Computed values

Calculations on H_i point defect near the interface of a-Al2O3 on a-In3GaZn2O8 (d = 5.8 Å from interface 1 into a-Al2O3, bonding: 1 O (q = +1), 2 Al (q = -1)) with HSE06 (remark: one site in one model; a metastable level; its depth differs with its charge; this method missed its lab check; includes rebonding) yield a mass-weighted displacement ΔQ between charge states 0 and -1 of 7.2 amu^½ Å. With r2SCAN+rVV10, we obtain for OH adsorbed on bare Cu2O(111) (coverage 0.81 per nm², intact) (remark: not checked against measurements; the gap nearly closes, so it's sensitive to the cell and method; distant slab atoms move, so it may depend on the cell's size; the surface is metastable, as it has a lower form) an E_ad (negative values indicate attraction to the surface) of -3.20 eV. With optB88-vdW//rev-vdW-DF2, we obtain for the decomposition of surface-bound COOH to surface-bound CO2 and hydrogen adatom on Mo(111) (remark: the same calculation in rev-vdW-DF2 missed its lab check) a forward barrier E_a,fwd, referenced to the adsorbed reactant of 0.53 eV. With PBEsol ΔSCF on r2SCAN+rVV10 geometries, we obtain for a C atom (in a molecule with no bond to the surface; bonded to 2 H, C and Si) of intact adsorbed Si(nPr)(OMe)3 on am-SiO2 with a surface OH concentration of 4.1 per nm² (surface coverage 0.69 nm⁻²) (remark: its lab check passed, but had no case like this; one small patch, and a learned potential made the glass; the surface is metastable, as it has a lower form) an E_B(C 1s) (adsorbate-free surface E_vac = 0, calibrated to one experimental line) of 289.57 eV.